First-principles data

Task: estimate the DFT-r2SCAN result for ZrO2 (polar orthorhombic Pca2₁) doped with La on 6.25% of the cation sublattice and charge-balanced by vacancies on 1.56% of O sites (epitaxial constraint: polar phase (001), biaxial strain -1%, orientation of lowest energy for this phase, 1 SQS, Zr30La2O63) (remark: not checked against measurements).
Answer: short lattice constant of the pseudocubic cell 5.048 angstrom, second-longest pseudocubic lattice parameter 5.177 angstrom and max(a_pc, b_pc, c_pc) 5.264 angstrom

Q: What does DFT-HSE06 give for H_i in a-In-Ga-Zn-O (In:Ga:Zn = 3:2:1) (174-atom cell, configuration 6, Fermi energy at the conduction band edge, ½H2 reference) (remark: a learned potential made the glass; not checked against measurements)?
A: The formation energy at the energetically preferred site for net charge -1, taking only the hydride form for the -1 state is 0.75 eV.

Q: What does PBEsol on r2SCAN geometries give for Sb on Os's site at the I2 stacking fault on (0001) in Os (space group P63/mmc) (remark: not checked against measurements; the reference site may not be converged)?
A: The segregation energy at the site closest to the fault plane (negative = bound) is -0.953 eV.

Task: estimate the DFT-HSE06 result for Ca on Al's site next to Mg on Al's site in wurtzite AlN (space group P63mc) (in its lowest form at each charge) (remark: not checked against measurements).
Answer: change in charged-state formation energy at E_F = VBM, q = -1, hydrostatic ΔV/V = -1.5% 335 meV, change in charged-state formation energy at E_F = VBM, q = -1, hydrostatic ΔV/V = +1.5% -332 meV, change in defect formation energy at -2% biaxial strain in the (001) plane for charge state -1, with the Fermi level at the VBM 977 meV, change in defect formation energy at +2% biaxial strain in the (001) plane for charge state -1, with the Fermi level at the VBM -1039 meV, change in defect formation energy at -1% strain under uniaxial stress along [100] for charge state -1, most favorable orientation, Fermi level at the VBM 177 meV and change in defect formation energy at +1% strain under uniaxial stress along [100] for charge state -1, most favorable orientation, Fermi level at the VBM -188 meV